{"formula": "low-density non-crystalline InGaZnO4 (mass density 5.24 g/cm³)", "case": "O atom (neighbours Ga at 1.86 Å (which has 4 O), Ga at 1.86 Å (4 O), In at 2.11 Å (5 O)), quenched sample no. 1, free of defects, convolved with a 1 eV broadening function, energies calibrated on the observed peak of ZnO", "xc": "LAK with a full core hole on r²SCAN geometries", "remark": "such values missed their lab check; a learned potential made the glass", "O K-edge absorption onset at a cross section of 0.25 Mb [eV]": 532.35, "normalized first moment of the O K-edge XAS spectrum over 528–548 eV [eV]": 538.68, "O K-edge NEXAFS peak position (1st of 2) [eV]": 534.4, "photon energy of O K-edge absorption peak 2 of 2 [eV]": 538.1}